DFT results

crystal; case; method; remark; result
Mo/Co(0001) (single adatom, 3% biaxial tensile strain); -; r2SCAN+rVV10; "this method missed its lab check on metal adatoms; functionals disagree on its spin"; adatom binding energy relative to the free atom (negative = bound) -3.308 eV
cleavage of the W–O bond by aqueous OH⁻ in the WO2(OH)-OWO2OH cluster model of WO3; 4 further explicit waters, etchant at 1 mol/L, hydrolysis; LC-ωPBE-D3(BJ)/SMD//B3LYP-D4; "this method missed its lab check; includes the metal's uptake of water; the metal may hold too few waters; forms with a further bridge, which can be much lower, were left out"; "free energy of the pre-reaction complex with respect to the isolated reactants at 25 °C -127.6 kJ mol⁻¹; relative Gibbs free energy of the W–O cleavage TS at 25 °C (separated reactants = 0) -75.8 kJ mol⁻¹; ΔG of the product complex vs. separated reactants (25 °C) -86.2 kJ mol⁻¹"